Simulation summary

We ran LAK on r2SCAN geometries on an O atom (bonded to 3 Ga; 2.61 Å from the defect) at an O vacancy holding two H (charge +2; as one H on metal and a hydroxyl; the missing O was bonded to 1 In and 2 Ga; nearest metals Ga at 1.9 Å, Ga at 2.1 Å, In at 2.3 Å, Zn at 2.9 Å and Zn at 3.1 Å) in amorphous InGaZnO$_4$ (a-InGaZnO$_4$) (remark: such values missed their lab check; a learned potential made the glass; includes a lasting rearrangement of the glass) and found that its ¹⁷O NMR quadrupolar coupling parameter C_Q is 5.28 MHz.
When an O atom (bonded to 2 In and 2 Zn at 1.92 to 2.16 Å) in amorphous In-Zn oxide (In:Zn = 1:2) (defect-free, quenched sample 1) is calculated with LAK on r2SCAN geometries (remark: such values missed their lab check; a learned potential made the glass), the ¹⁷O NMR quadrupolar coupling parameter C_Q is 1.89 MHz.
We ran r2SCAN on an O atom (bonded to 3 In and 1 Zn at 2.10 to 2.27 Å) in amorphous multicomponent oxide with In, Ga and Zn cations in a mole ratio of 2:1:1 (undefected host, quenched structure no. 2) (remark: such values missed their lab check; a learned potential made the glass) and found that its ¹⁷O NMR quadrupolar coupling parameter C_Q is -1.82 MHz and its electric-field-gradient (EFG) asymmetry η is 0.17.